Compound, Space group, System, Theory, Remark, Result
amorphous Ga-Zn oxide (Ga:Zn = 2:1), -, "O atom (bonded to 1 Ga and 2 Zn; 2.45 Å from the defect) at an O vacancy with one H 2.0 Å away (charge -1; as H on metal; the missing O was bonded to 2 Ga and 2 Zn; the metals nearest to the vacant site are Ga at 1.5 Å, Zn at 1.6 Å, Ga at 2.0 Å, Zn at 2.7 Å and Zn at 2.8 Å)", DFT-r2SCAN, such values missed their lab check; a learned potential made the glass; metals trap two of the electrons, ¹⁷O quadrupolar coupling constant C_Q 3.58 MHz; electric-field-gradient (EFG) asymmetry η 0.52
AlN, P63mc, "ordered alloy with O on 1 of 8 N sites, wurtzite structure, neutral Al8N7O cell of symmetry Cm, in shear on (10-10) along [-12-10], other stresses relaxed", DFT-r2SCAN, "the cell distorts with no load, and only one orientation of that was followed", ΔV/V_0 at shear strain γ = 1.4% 0.1 %; ΔV/V_0 at shear strain γ = 3.5% 0.1 %; ΔV/V_0 at shear strain γ = 7% 0.2 %; ΔV/V_0 at shear strain γ = 10.5% 0.2 %; ΔV/V_0 at shear strain γ = 14% 0.0 %; ΔV/V_0 at shear strain γ = 17.5% -0.3 %
clean (2×2)-reconstructed InN(0001) with indium adatoms, -, "neutral Sn atom on In's site, lateral cell area of 1.30 nm²", r2SCAN+rVV10, the polar slab has an unscreened field, "Bader charge of the Sn atom (in an adatom's place) -0.06 e; Bader charge of the Sn atom (in the top atomic layer (a site that bears an adatom)) 1.18 e; third-layer Sn Bader charge 2.00 e; net Bader charge on the Sn atom, fifth atomic layer 1.98 e"
GaAs (gallium(III) arsenide), -, "S–Ga defect pair (S(As)–Ga(As)), charge 0, spin 1/2, about C1 symmetry, nucleus: As with 4 Ga at 2.45 to 2.51 Å, 3.95 Å from the atom with the most spin", r2SCAN on HSE06 geometries, sensitive to the k-mesh; the isotropic part lacks core polarization; in a test radical the isotropic part was over 25% off the all-electron value, ⁷⁵As isotropic hfcc 68.9 MHz; ⁷⁵As anisotropic HFCC (A∥ − A_iso)/2 22.9 MHz
alpha-quartz GeO2, P3121, "Al on Ge's site next to N on O's site, charge 0, spin 1, about C1 symmetry, nucleus: O with 2 Ge at 1.73 to 1.74 Å, 2.68 Å from the atom with the most spin", DFT-HSE06, -, atomic p spin population ρ_p (PAW sphere) 0.023 electrons
reaction RhCl(CO)* → RhCl* + CO* on Si-terminated MnP-type RhSi(011) (axes b < a < c) precovered with 3.8 Cl per nm², -, lateral cell area: 1.58 nm², r2SCAN+rVV10//rev-vdW-DF2, this method puts whole depositions too far uphill, reaction energy with each species adsorbed separately 0.30 eV
interstitial H near the interface of nitrided SiO2 on Si0.75Ge0.25(110) strained to Si, -, "5.1 Å into the amorphous SiO2 from interface 2, bonded to 1 O at charge +1, bonded to 1 Si at charge -1, Fermi level at the VBM of Si0.75Ge0.25, against H2 molecules", DFT-HSE06, one site in one model; its depth differs with its charge; not checked against measurements, formation energy of the defect with charge q = +1 0.83 eV; formation energy of the defect with charge q = -1 1.86 eV
all-amorphous Al2O3-on-InGaZn4O7 stack, -, O atom (bonded to 3 Zn at 1.88 to 2.00 Å and 1 Sn at 2.24 Å; bonded to the added Sn; 6.1 Å into the amorphous InGaZn4O7 from the other interface) at Sn on Zn's site with added H (charge +1; 6.2 Å into the amorphous InGaZn4O7 from the interface) in a stack, HSE06 ΔSCF, atoms' shifts narrowly missed their lab check; one small model of the interface; includes a wider rearrangement of the stack, O 1s chemical shift from the average binding energy in the bulk-like region of the amorphous InGaZn4O7 in the absence of the defect 0.63 eV
gaseous IrOCl(CO)2, -, -, ωB97X-D3(BJ), a ground state's spin is unsure, magnitude of the dipole moment 1.01 D
"Ge(100)-(2×1), with one H on each dimer atom", -, "etch step (*Ge)2(*GeH)GeBr + HBr(g) → (*Ge)2GeBr2 + *GeH2 (HBr breaking the Ge-Ge dimer bond), 1.28 nm² cell", HSE06-D3(BJ)//r2SCAN+rVV10, r2SCAN+rVV10 missed its lab check on barriers, activation barrier relative to the adsorbed reactants 1.38 eV; transition-state energy relative to the separated reactants 1.08 eV; ΔE‡_rev 1.20 eV; effective barrier (largest energy rise from an earlier to a later state along the pathway) 1.38 eV
a-GeSe, -, one H2 molecule, transition-state theory on rev-vdW-DF2 on r2SCAN+rVV10 geometries, "not checked against measurements; a learned potential made the glass; uncertain by an order of magnitude or more; a real film may be far more permeable; in some cells the top is approximate, as no saddle converged, or a lower path may be missing", "base-10 logarithm of the dilute-gas permeability P in mol/(m s Pa) at 25 °C, median across 5 cells -27.0; base-10 logarithm of the dilute-gas permeability P in mol/(m s Pa) at 200 °C, median across 5 cells -21.7; base-10 logarithm of the dilute-gas permeability P in mol/(m s Pa) at 400 °C, median across 5 cells -19.0"
supported Bi_6 cluster on bare TiC(100), -, not reacted with the substrate, RPBE, "the same calculation in r2SCAN+rVV10 missed its lab check; a larger cell may hold a lower, longer shape", relative energy of the upright or heaped isomer with respect to the flat-lying isomer 0.53 eV
a single Ta adatom on Au(111), -, -, transition-state theory on PBEsol, "the same calculation in r2SCAN+rVV10 missed its lab check on barriers; the adatom is metastable, as it's lower once it enters or rearranges the surface; the prefactor is assumed, and may be tenfold off; only a scale, as the barrier is under 3 kT", adatom hop rate per path along the easy diffusion direction at 250 °C 1.3e+12 s⁻¹; adatom hop rate per path along the easy diffusion direction at 400 °C 2.6e+12 s⁻¹
the first transition state in the aqueous oxidation of the Si-C bond of Si(OSiH3)2(OH)-CH3 (a cluster model of a low-k organosilicate) by peracetic acid, -, "3 further explicit waters, etchant at 1 mol/L, multistep oxidation; at this point: Si-O forms and 3 H transfers", B3LYP-D4/C-PCM, -, "distance between the central Si and the leaving C 1.876 angstrom; imaginary frequency (absolute value) 603 cm^-1; r(Si–O, forming) 1.929 angstrom; entering group–reaction centre–leaving group angle 84 deg"
breaking of the Hf–O bond of cluster Hf(OH)3–OZr(OH)3 (model of doped or mixed HfO2) by H2O2 in water without cleaving the O–O bond of H2O2, -, "explicit solvation by 3 further H2O, 1 mol dm⁻³ etchant, mechanism in which the metal first coordinates the new ligand", PBE0-D3(BJ)/SMD//B3LYP-D4, "this method missed its lab check; includes the metal's uptake of water; the metal may hold too few waters; forms with a further bridge, which can be much lower, were left out", "ΔG(separated reactants → reactant complex) at 25 °C -55.9 kJ mol⁻¹; ΔG‡(TS1) vs. separated reactants (Hf–O formation, 25 °C) -35.9 kJ mol⁻¹; Gibbs free energy of the first intermediate (bond intact, new non-water ligand on the metal) relative to the separated reactants at 25 °C -62.9 kJ mol⁻¹; G(INT2) − G(separated reactants) at 25 °C (bond intact, new non-aqua ligand on the metal) -81.4 kJ mol⁻¹; Gibbs free energy of the third intermediate (bond intact, new non-water ligand on the metal) relative to the separated reactants at 25 °C -80.4 kJ mol⁻¹"
ceria (cerium(IV) oxide), Fm-3m, Pt interstitial (Pt(i)), DFT-HSE06, this charge state isn't settled, "d_min(Pt–O), q = +6 2.08 angstrom; d_min(Pt–O), q = +4 2.03 angstrom; d_min(Pt–O), q = +2 2.03 angstrom"
InGaZnO4, P2/m, "N on O's site next to N on O's site, Ga and Zn ordered in rows, charge +1, spin 1/2, on the O site with 2 Ga and 2 Zn at a mean 1.99 Å and the O site with 2 Ga and 2 Zn at a mean 1.99 Å, about C2h symmetry", DFT-HSE06, -, combined contribution of all gallium atoms to the net spin magnetisation 0.01 electrons; combined contribution of all indium atoms to the net spin magnetisation 0.00 electrons; combined contribution of all nitrogen atoms to the net spin magnetisation 0.83 electrons; combined contribution of all oxygen atoms to the net spin magnetisation 0.07 electrons; combined contribution of all zinc atoms to the net spin magnetisation 0.09 electrons
amorphous 2:1:3 indium-gallium-zinc oxide, -, "In atom (bonded to 5 O and 1 H; to 6 O without the defect; 1.98 Å from the defect) at an O vacancy holding one H (charge +1; as H on metal; the missing O was bonded to 3 In and 1 Zn; nearest metals In at 2.0 Å, In at 2.1 Å, Zn at 2.5 Å, In at 2.6 Å and Zn at 3.2 Å)", DFT-r2SCAN, "such values missed their lab check, which had only other elements; a learned potential made the glass", ¹¹⁵In C_Q 98 MHz; electric-field-gradient (EFG) asymmetry η 0.63
"Pt(CH3)2(CO) + N2H4 → Pt(CH3)2(NH2)2(CO) (gas phase, oxidative addition)", -, -, ωB97M-V//ωB97X-D3(BJ), this method missed its lab check on transition metals' reaction enthalpies, 298 K reaction enthalpy -48.3 kJ mol⁻¹; Gibbs free energy of reaction at 100 °C and 1 bar 17.1 kJ mol⁻¹; Gibbs free energy of reaction at 200 °C and 1 bar 33.9 kJ mol⁻¹; Gibbs free energy of reaction at 300 °C and 1 bar 50.3 kJ mol⁻¹; Gibbs free energy of reaction at 400 °C and 1 bar 66.2 kJ mol⁻¹
"wurtzite GaN alloyed with Zn and Sn at 16.7% and 16.7% of the cation sites, respectively", -, "stress-free, single Ga32Zn8Sn8N48 special quasirandom structure, collective polarization reversal through the hexagonal-BN-like intermediate", DFT-PBEsol, not checked against measurements, ferroelectric switching barrier 372.0 meV per formula unit; E_reversed − E_initial (dopants fixed in place) -2.5 meV per formula unit; half the switched polarization along c 128.3 μC cm⁻²
adsorbate-free β-Ga2O3(010), -, "O atom (bonded to H and C; donating an H bond to O) of intact adsorbed acetylacetone (enol), adsorbed at an areal density of 0.73/nm²", r2SCAN on r2SCAN+rVV10 geometries, "the surface is metastable, as it has a lower form; at best metastable, as a reacted form is lower; a bond of the surface opens", "Bader atomic charge q(O) in the electronic ground state -1.21 e; Bader atomic charge q(O) in the core-hole final state, hole charge counted -0.78 e; screening electrons gained by the adsorbate with the core hole (Bader count, which overstates charge transfer) 0.26"
splitting of H2* into 2 H* on Si-terminated tetragonal WSi2(112) with O precoverage of 12.1 per nm², -, lateral cell area: 1.24 nm², rev-vdW-DF2, "this method missed its lab check on clean surfaces' barriers; the barrier may be too high, as the path starts above the reactants' lowest state; the surface itself rearranges; the layer rearranges into a higher form than its reference, and a lower one may exist; may include a further rebuilding of the surface", "saddle-point energy with respect to the gaseous reactant 0.83 eV; change in transition-state energy from the clean surface, with both energies relative to the gas 0.24 eV"
bare (100) face of Al, -, "one impact of a neutral 25 eV Ar atom, θ_i = 0° from the normal, aim point 0.1 Å off the topmost Al, impact parameter b = 0.10 Å (top Al) and 1.90 Å (Al, 2.1 Å deep), T_slab = 0 K, depth = 0 at the topmost host atom, positive downward", r2SCAN molecular dynamics, "one trajectory, not a mean", projectile kinetic energy E_k at time 1.2 fs 25.02 eV; projectile kinetic energy E_k at time 7.1 fs 24.95 eV; projectile kinetic energy E_k at time 13 fs 24.43 eV; projectile kinetic energy E_k at time 19.1 fs 22.32 eV; projectile kinetic energy E_k at time 26 fs 8.73 eV; projectile kinetic energy E_k at time 27.5 fs 5.45 eV
an O vacancy with added 2 H near the interface of Hf0.5Zr0.5O2/SiO2 on Si(001), -, "0.1 Å into the amorphous Hf0.5Zr0.5O2 from interface 2, the first interface of SiO2 with Hf0.5Zr0.5O2", DFT-r2SCAN, one site in one model; the defect moves or rebonds away from this site; includes a wider rearrangement of the stack; a lower state of another sort isn't counted; a lower structure may be missing; not checked against measurements, "energy change on passivation, with atoms exchanged with H2 molecules and the Fermi level at the centre of the silicon band gap (negative if energy is released) -0.86 eV"
B_Si at the coincidence-site-lattice interface between Si-terminated NiSi2(111) and N-terminated TiN(111), -, "0.88 nm² of interface per solute atom, surface cell ratio 7:12, relative rotation 10.9°, residual TiN strain -2.8% / -2.8%", DFT-r2SCAN, "not checked against measurements; an idealized interface, with no sites tried inside the TiN; the conductor would break within itself first; the fracture surfaces are metastable", "E_FS^seg, bulk NiSi2 substitutional site to NiSi2 fracture surface (negative if bound) -0.97 eV"
cubic ordered ZnSe0.25S0.75, P-43m, "Ge substituting for S (Ge(S)), ordered alloy", r2SCAN with HSE06 band edges, -, zero-phonon line (ZPL) for hole capture at q = -1 1.83 eV; Franck–Condon shift for hole capture at charge -1 0.38 eV; average phonon energy for hole capture in charge state -1 21 meV; lower-bound estimate of the Huang–Rhys parameter S for hole trapping in charge state -1 18.1; classical activation energy for non-radiative capture of a hole by the defect with charge -1 1.35 eV; emission linewidth at 300 K for hole capture by the -1 charge state 0.34 eV
4H-carborundum, -, "P–Mg defect pair (P(C)–Mg(Si)), 4H, charge state +2, spin 3/2, kk configuration on C and Si sites, near-C3v point group", DFT-HSE06, -, combined contribution of all carbon atoms to the net spin magnetisation 2.47 electrons; combined contribution of all magnesium atoms to the net spin magnetisation 0.15 electrons; combined contribution of all phosphorus atoms to the net spin magnetisation 0.21 electrons; combined contribution of all silicon atoms to the net spin magnetisation 0.16 electrons
TiAl, P4/mmm, "Cl trapped at a vacancy of Ti, Cl next to 4 Ti and 4 Al, one Al atom moved from its own site to a site of Ti", DFT-r2SCAN, "run without spin, though r2SCAN would give the crystal moments; rough, from a coarse k-mesh", trace of the relaxation volume tensor 5.2 Å3
hexagonal La2O3, P-3m1, "Y on La's site, charge -1, spin 1/2, about Cs symmetry, nucleus: La with 7 O at 2.32 to 2.75 Å, 3.87 Å from the atom with the most spin", PBEsol on HSE06 geometries, "hardly checked against measurements for such a metal; the defect's images may have set the spin's place; the orbital term is left out, and may be large; the isotropic part lacks core polarization", ¹³⁹La Fermi contact hyperfine coupling 13.3 MHz; anisotropic ¹³⁹La hyperfine coupling constant b (A∥ = a + 2b) 0.37 MHz
single Zr adatom at a square-microfacet (A-type) step on the Pd(111) surface, -, -, r2SCAN+rVV10, "this method missed its lab check on barriers; the adatom is metastable, as it's lower once it enters or rearranges the surface; the program warned about an electronic state; the slab's magnetism may be an artefact", "E_d on the upper terrace (hop mechanism) 0.068 eV; step-descent barrier by hopping, from the upper step edge 1.396 eV; activation energy for step descent via the exchange mechanism, starting at the upper edge 0.262 eV"
elementary step Pt(CH2CHCH2)2* + * → Pt(CH2CHCH2)(CH2CCH2)* + H* on Pt(111), -, -, rev-vdW-DF2, this method missed its lab check, activation energy (E_a) relative to the adsorbed reactant state 0.73 eV; saddle-point energy with respect to the gaseous reactant -2.53 eV
an antiparallel bilayer of H-WTe2 on HfS2 midway between AbC AcA and AbC BaB stacking, -, "sites lettered from the bottom, anions in capitals, strained to a common lattice", r2SCAN+rVV10, "not checked against measurements; rough, as the gap is nearly or fully closed", energy relative to AbC AcA stacking 26.47 meV per unit cell; interlayer separation measured between the facing planes of atoms 3.431 angstrom; potential step (top vacuum minus bottom vacuum) 274.7 mV